Calculated properties

With rev-vdW-DF2, we obtain for the reaction CH3C(CH2)NC(CH2)N* → CH3CCH2* + CH2C(N)N* on Ni/Si-terminated NiSi(111) a length of the breaking C-N bond in the transition state of 2.43 Å, an abs(ν_imag) at the TS, rigid slab of 228 cm⁻¹, a net adsorbate charge at the transition state from Bader analysis of -3.53 e and a zero-point vibrational energy correction to the forward reaction barrier of -0.11 eV.
With rev-vdW-DF2, we obtain for the surface reaction CH3N(CH)CH_ads → CH3NCH_ads + CH_ads over Ni(111) a length of the breaking C-N bond in the transition state of 1.86 Å, an abs(ν_imag) at the TS, rigid slab of 440 cm⁻¹, a net adsorbate charge at the transition state from Bader analysis of -0.57 e and a zero-point vibrational energy correction to the forward reaction barrier of -0.06 eV.
Calculations on the reaction CNH2* → NH2* + C* on Ru(10-11) with rev-vdW-DF2 yield a length of the breaking C-N bond in the transition state of 2.14 Å, an abs(ν_imag) at the TS, rigid slab of 388 cm⁻¹, a net adsorbate charge at the transition state from Bader analysis of -0.82 e and a zero-point vibrational energy correction to the forward reaction barrier of -0.10 eV.
Calculations on the reaction CHCHN* → C2H2* + N* on Si-terminated NiSi2(111) with rev-vdW-DF2 (remark: the surface itself rearranges) yield a length of the breaking C-N bond in the transition state of 1.99 Å, an abs(ν_imag) at the TS, rigid slab of 380 cm⁻¹, a net adsorbate charge at the transition state from Bader analysis of -2.67 e and a zero-point vibrational energy correction to the forward reaction barrier of -0.09 eV.
Calculations on the reaction CNH2* → NH2* + C* on Si-terminated hexagonal MoSi2(10-11) with rev-vdW-DF2 yield a length of the breaking C-N bond in the transition state of 1.97 Å, an abs(ν_imag) at the TS, rigid slab of 560 cm⁻¹, a net adsorbate charge at the transition state from Bader analysis of -1.80 e and a zero-point vibrational energy correction to the forward reaction barrier of -0.06 eV.
With rev-vdW-DF2, we obtain for the elementary step CN_ads → C_ads + N_ads at the Si-terminated NbSi2(10-12) surface (remark: the surface itself rearranges; a much lower path may exist) a length of the breaking C-N bond in the transition state of 1.86 Å, an abs(ν_imag) at the TS, rigid slab of 439 cm⁻¹, a net adsorbate charge at the transition state from Bader analysis of -3.04 e and a zero-point vibrational energy correction to the forward reaction barrier of -0.07 eV.
With rev-vdW-DF2, we obtain for the reaction CNH2* → NH2* + C* on Si-terminated TiSi(210) (axes b < c < a) a length of the breaking C-N bond in the transition state of 2.18 Å, an abs(ν_imag) at the TS, rigid slab of 370 cm⁻¹, a net adsorbate charge at the transition state from Bader analysis of -1.82 e and a zero-point vibrational energy correction to the forward reaction barrier of -0.11 eV.
Calculations on CN* → C* + N* on Ir(211) with rev-vdW-DF2 yield a length of the breaking C-N bond in the transition state of 2.09 Å, an abs(ν_imag) at the TS, rigid slab of 371 cm⁻¹, a net adsorbate charge at the transition state from Bader analysis of -1.01 e and a zero-point vibrational energy correction to the forward reaction barrier of -0.04 eV.
Calculations on CH2NH* → CH2* + NH* on the Mo/N-terminated β-Mo2N(001) surface with rev-vdW-DF2 yield a length of the breaking C-N bond in the transition state of 1.95 Å, an abs(ν_imag) at the TS, rigid slab of 453 cm⁻¹, a net adsorbate charge at the transition state from Bader analysis of -0.99 e and a zero-point vibrational energy correction to the forward reaction barrier of -0.06 eV.
Calculations on CNH2* dissociation to NH2* + C* over the Si-terminated C54-TiSi2(111) slab with rev-vdW-DF2 yield a length of the breaking C-N bond in the transition state of 1.96 Å, an abs(ν_imag) at the TS, rigid slab of 379 cm⁻¹, a net adsorbate charge at the transition state from Bader analysis of -2.29 e and a zero-point vibrational energy correction to the forward reaction barrier of -0.07 eV.
Calculations on the reaction CH2N* → CH2* + N* on Al/Ni-terminated NiAl(110) with rev-vdW-DF2 yield a length of the breaking C-N bond in the transition state of 2.03 Å, an abs(ν_imag) at the TS, rigid slab of 421 cm⁻¹, a net adsorbate charge at the transition state from Bader analysis of -2.13 e and a zero-point vibrational energy correction to the forward reaction barrier of -0.12 eV.
With rev-vdW-DF2, we obtain for scission of surface-bound CNH2 into surface-bound NH2 and a carbon adatom on the Al termination of Al3Ta(110) a length of the breaking C-N bond in the transition state of 2.10 Å, an abs(ν_imag) at the TS, rigid slab of 319 cm⁻¹, a net adsorbate charge at the transition state from Bader analysis of -2.57 e and a zero-point vibrational energy correction to the forward reaction barrier of -0.08 eV.